We ran r2SCAN+U on CuNiGaF₆ [P-31c] (at 300 K) and found that its median free path (heat carriers) is 5.3 nm, its median speed (heat carriers) is 2.1 km/s and its median lifetime (heat carriers) is 2.4 ps.

When KLaSiSe4 [P21] is calculated with r2SCAN+rVV10 and r2SCAN, the strongest infrared line is 454 cm-1, the strongest infrared line's intensity is 341 km/mol, the total infrared intensity is 1451 km/mol and the highest polar longitudinal frequency is 473 cm-1.